Calculated properties

When the CH3CH2OH adsorbate on the Rh(111) slab with a pre-existing adlayer of 1.9 Cp rings/nm² (slab area 1.57 × 10⁻¹⁴ cm² per cell) is calculated with r2SCAN+rVV10//rev-vdW-DF2 (remark: the same calculation in rev-vdW-DF2 missed its lab check on clean surfaces; the slab's lower magnetic state isn't used; the clean surface's cell may differ in width; it binds differently on the clean surface), the coverage-induced change in adsorption energy from the clean surface (positive if weaker) is 0.16 eV.

We ran optB88-vdW//rev-vdW-DF2 on H2 adsorbed on Mo(110) already carrying 12.5 NH adsorbates per square nanometre (slab area 1.12 × 10⁻¹⁴ cm² per cell) (remark: the same calculation in rev-vdW-DF2 missed its lab check on clean surfaces; it may split as it lands; it binds differently on the clean surface) and found that its coverage-induced change in adsorption energy from the clean surface (positive if weaker) is 0.23 eV.